Computed values

A neutral Sc vacancy (site 1 of 2) in ScAgTe2 (P2/m) (32-atom cell, from the pure elements) was studied in PET-OMat-S (machine-learned potential), where its formation energy E_f equals 3.64 eV. The neutral Tl vacancy (VTl) in Tl2SeBr6 (I4/m, tetragonal) (36-atom cell, from the pure elements) was studied in r2SCAN+rVV10, where its formation energy E_f equals 3.10 eV. Within MACE-MPA-0 (machine-learned potential), the neutral Zn vacancy (VZn) in ScZnGaO4 (R3m, rhombohedral) (28-atom cell, from the pure elements) is found to have a formation energy E_f of 5.32 eV. A neutral Cu-on-Cd antisite in Cu2CdGeS4 (I-42m) (32-atom cell, from the pure elements) was studied in PBEsol, where its formation energy E_f equals 0.77 eV. Neutral O in an interstitial position (O_i) in La6PtSe5 (C2/m, monoclinic) (36-atom cell, from the pure elements) was studied in MACE-MPA-0 (machine-learned potential), where its formation energy E_f equals -4.22 eV. Within PET-MAD-S 1.6 (machine-learned potential), a neutral Y antisite on the Sc site (YSc) (site 1 of 3) in YSc3Cu4 (P4/mmm, tetragonal) (32-atom cell, from the pure elements) is found to have a formation energy E_f of 0.28 eV. Within rev-vdW-DF2, neutral C in an interstitial position (C_i) in TaWMo2N4 (C2, monoclinic) (24-atom cell, from the pure elements) (remark: doubtful: it includes the strain energy of another functional's geometry) is found to have a formation energy E_f of 3.65 eV. Within r2SCAN+rVV10, a neutral Co interstitial in La6CoZn2 (P-62m) (27-atom cell, from the pure elements) (remark: doubtful: it includes the strain energy of another functional's geometry) is found to have a formation energy E_f of 0.22 eV. A neutral Ag vacancy (5-fold site) in Ag3As2O8 (P-1) (26-atom cell, from the pure elements) was studied in HSE06 (remark: doubtful: it includes the strain energy of another functional's geometry), where its formation energy E_f equals 1.71 eV. The neutral Te vacancy (VTe) (site 5 of 6) in MgCd2Te3 (Cm, monoclinic) (36-atom cell, from the pure elements) was studied in PET-OMat-S (machine-learned potential), where its formation energy E_f equals 2.69 eV. A neutral Mg vacancy (next to 1 Ca, 10 Mg and 1 Zr) in CaMg14Zr (P-6m2) (32-atom cell, from the pure elements) was studied in r²SCAN (remark: doubtful), where its formation energy E_f equals 0.62 eV. A neutral Al antisite on the Mo site (AlMo) (site 1 of 2) in Mo5RuAl2 (P-4m2, tetragonal) (32-atom cell, from the pure elements) was studied in r²SCAN, where its formation energy E_f equals -0.26 eV. Within HSE06, a neutral Ru antisite on the Pd site (RuPd) in ZrRuPdGa (I-4m2, tetragonal) (32-atom cell, from the pure elements) (remark: doubtful: it includes the strain energy of another functional's geometry) is found to have a formation energy E_f of 0.14 eV. Within PBEsol, the neutral Cd vacancy (VCd) in CdZnSe2 (Pmn2_1, orthorhombic) (32-atom cell, from the pure elements) (remark: doubtful) is found to have a formation energy E_f of 3.06 eV. Within HSE06, the neutral In vacancy (VIn) in Hf9In2Al (P4/mmm, tetragonal) (24-atom cell, from the pure elements) (remark: doubtful: it includes the strain energy of another functional's geometry) is found to have a formation energy E_f of 3.74 eV. A neutral Cl antisite on the Cu site (ClCu) in bandylite (H4CuBO4Cl) (44-atom cell, from the pure elements) was studied in r²SCAN, where its formation energy E_f equals 5.54 eV. Within HSE06, a neutral Sc vacancy (site 2 of 3) in Sc6InAlN8 (P-42m) (32-atom cell, from the pure elements) (remark: doubtful: it includes the strain energy of another functional's geometry) is found to have a formation energy E_f of 9.92 eV. A neutral Ga-on-Rh antisite in Sc3RuRh2Ga3 (P-62m) (27-atom cell, from the pure elements) was studied in PET-OMat-S (machine-learned potential), where its formation energy E_f equals 0.53 eV. Within PET-OMat-S+D3(BJ) (machine-learned potential), the neutral Br vacancy (VBr) (site 3 of 3) in NbSeBr3 (P2/c, monoclinic) (40-atom cell, from the pure elements) is found to have a formation energy E_f of 2.19 eV. Within PBEsol, the neutral Ge vacancy (VGe) in La2Ni2GeSi (P-6m2, hexagonal) (24-atom cell, from the pure elements) is found to have a formation energy E_f of 2.73 eV. A neutral As antisite on the Sb site (AsSb) (site 1 of 4) in In5GaAs2Sb4 (Pm, monoclinic) (24-atom cell, from the pure elements) was studied in BEEF-vdW (remark: doubtful: it includes the strain energy of another functional's geometry), where its formation energy E_f equals -0.25 eV. The neutral C vacancy (VC) in MoSiC2 (P-4m2, tetragonal) (32-atom cell, from the pure elements) was studied in r²SCAN, where its formation energy E_f equals 0.35 eV. The neutral P vacancy (VP) in Ca2Au2PSb (P3m1, trigonal) (24-atom cell, from the pure elements) was studied in PET-MAD-S 1.6 (machine-learned potential), where its formation energy E_f equals 2.23 eV. Within LDA, a neutral As antisite on the Ga site (AsGa) in InGaAl4As6 (P3m1, trigonal) (48-atom cell, from the pure elements) is found to have a formation energy E_f of 1.78 eV.